{"formula": "Sc2SnN", "sg": "R-3m", "xc": "r2SCAN", "states at Fermi level with spin-orbit coupling [per eV per atom]": 0.27}
{"formula": "Er2SiO4Se", "sg": "Pbcm", "xc": "r2SCAN", "electrons per atom (filled shells, Er 5d)": 1.3, "band centre from the valence band top (filled shells, Er 5d) [eV]": -4.81, "electrons per atom (filled shells, Si 3p)": 0.8, "band centre from the valence band top (filled shells, Si 3p) [eV]": -7.10, "electrons per atom (filled shells, O 2p)": 5.0, "band centre from the valence band top (filled shells, O 2p) [eV]": -5.51}
{"formula": "Pd7Cu4Zn", "sg": "P-3m1", "xc": "r2SCAN", "resistivity times mean free path along worst axis [×10⁻¹⁶ Ω m²]": 17.2}
{"formula": "Pd5Cu2Bi", "sg": "I4/mmm", "xc": "r2SCAN", "field gradient Vzz (Cu) [×10²¹ V/m²]": 0.48, "field gradient's asymmetry (Cu)": 0.00, "quadrupole coupling size (Cu) [MHz]": 2.57, "highest NQR line (Cu) [MHz]": 1.29, "field gradient Vzz (Bi) [×10²¹ V/m²]": -5.72, "field gradient's asymmetry (Bi)": 0.00}
{"formula": "Co3Sb(PO4)4", "sg": "Pm", "xc": "r2SCAN+U", "elastic constant (C44) [GPa]": 49.2, "elastic constant (C55) [GPa]": 43.2, "elastic constant (C66) [GPa]": 35.9, "elastic constant (C15) [GPa]": -1.7, "elastic constant (C25) [GPa]": 2.8, "elastic constant (C35) [GPa]": -15.7}
{"formula": "La3EuZr4O14", "sg": "R-3m", "xc": "r2SCAN shifted to the HSE06 gap", "refractive index at long wavelengths": 1.97, "electronic permittivity": 3.89, "refractive index at 589 nm": 2.01, "birefringence at long wavelengths": 0.008, "birefringence at 589 nm": 0.015, "Abbe number": 35}
{"formula": "Rh4Si3P", "sg": "Pm", "xc": "r2SCAN", "remark": "metallic, and in good metals electrons carry most of the heat", "bulk over shear modulus": 1.99, "longitudinal sound speed [km/s]": 6.57, "transverse sound speed [km/s]": 3.60, "mean sound speed [km/s]": 4.02, "Debye temperature [K]": 499, "minimum lattice thermal conductivity [W/(m K)]": 1.3}
{"formula": "Pd3Ag", "sg": "Cmmm", "xc": "r2SCAN", "field gradient Vzz (Ag) [×10²¹ V/m²]": 1.84, "field gradient's asymmetry (Ag)": 0.11}